Calculated properties

| Compound | Space group | System | Functional | Remark | Result |
|---|---|---|---|---|---|
| C | Fd-3m | Pd on C's site, charge 0, spin 1, about C3v symmetry, nucleus: C with 4 C at 1.48 to 1.56 Å, 2.59 Å from the atom with the most spin, mean of 6 alike | PBEsol on HSE06 geometries | - | isotropic HFCC for ¹³C -2.42 MHz; dipolar ¹³C hyperfine coupling constant T (A∥ = a_iso + 2T) 0.78 MHz; Voronoi spin population of the atom 0.017 electrons |
| 4H-SiC | - | Ga_Si–Ga_Si, 4H polytype, charge -1, spin 1/2, on the hexagonal site of Si and the hexagonal site of Si, about Cs symmetry, nucleus: C with 2 Si at 1.82 to 1.83 Å and 2 Ga at 2.01 to 2.03 Å, with the most spin | DD-PBE0 on HSE06 geometries | - | isotropic HFCC for ¹³C 22.6 MHz; dipolar ¹³C hyperfine coupling constant T (A∥ = a_iso + 2T) 30.5 MHz; Voronoi spin population of the atom 0.316 electrons |
| alpha-Al2O3 | R-3c | C on Al's site next to C on O's site, charge 0, spin 1/2, about C1 symmetry, nucleus: C with 1 C at 1.34 Å and 3 Al at 2.06 to 2.23 Å, part of the defect and with the most spin | DD-PBE0 on HSE06 geometries | - | isotropic HFCC for ¹³C 48.9 MHz; dipolar ¹³C hyperfine coupling constant T (A∥ = a_iso + 2T) 68.0 MHz; Voronoi spin population of the atom 0.707 electrons |
| monoclinic ZrO₂ | - | C_O–Hf_Zr, charge +1, spin 1/2, on the O site with 3 Zr at a mean 2.09 Å, about C1 symmetry, nucleus: C with 1 O at 1.44 Å, 1 Zr at 2.15 Å and 1 Hf at 2.22 Å, part of the defect and with the most spin | r2SCAN on HSE06 geometries | in a test radical the isotropic part was over 25% off the all-electron value | isotropic HFCC for ¹³C 151 MHz; dipolar ¹³C hyperfine coupling constant T (A∥ = a_iso + 2T) 64.3 MHz |
| wurtzite AlN | - | Be_Al–C_N, charge -1, spin 1/2, about C3v symmetry, nucleus: C with 3 Al at 1.90 Å, part of the defect and with the most spin | PBEsol on HSE06 geometries | - | isotropic HFCC for ¹³C 41.2 MHz; dipolar ¹³C hyperfine coupling constant T (A∥ = a_iso + 2T) 50.8 MHz; Voronoi spin population of the atom 0.595 electrons |
| baddeleyite-type HfO₂ | - | C_O–W_Hf, charge -2, spin 1, on the O site with 4 Hf at a mean 2.20 Å, about C1 symmetry, nucleus: C with 1 W at 2.04 Å and 3 Hf at 2.10 to 2.17 Å, part of the defect, 2.04 Å from the atom with the most spin | DD-PBE0 on HSE06 geometries | - | isotropic HFCC for ¹³C -11.2 MHz; dipolar ¹³C hyperfine coupling constant T (A∥ = a_iso + 2T) -1.72 MHz; Voronoi spin population of the atom 0.087 electrons |
| c-BN | - | C_N–v_B, charge -1, spin 1/2, about Cs symmetry, nucleus: C with 3 B at 1.56 Å, part of the defect, 2.75 Å from the atom with the most spin | DD-PBE0 on HSE06 geometries | - | isotropic HFCC for ¹³C 0.86 MHz; dipolar ¹³C hyperfine coupling constant T (A∥ = a_iso + 2T) -5.69 MHz; Voronoi spin population of the atom -0.021 electrons |